GGA-PBE run on GeO6SnZn2 (space group R3), neutral Li_i, supercell of 40 atoms finished: largest displacement magnitude among host-lattice atoms = 0.423 Å
GGA-PBEsol run on HfNb3N4 (space group Imm2), neutral Nb vacancy (site 1 of 2), 32-atom cell, from the pure elements finished: formation energy E_f = 1.56 eV
DFT-LDA run on O4SiSn(010) (space group Cmmm), 12.7 Å thick film finished: ionisation energy = 7.56 eV
r²SCAN run on AgAuNb2Sc2(010) (space group Cm), 7.6 Å thick film finished: density of states N(E) averaged over approximately EF ± 0.2 eV = 0.758 states/eV per atom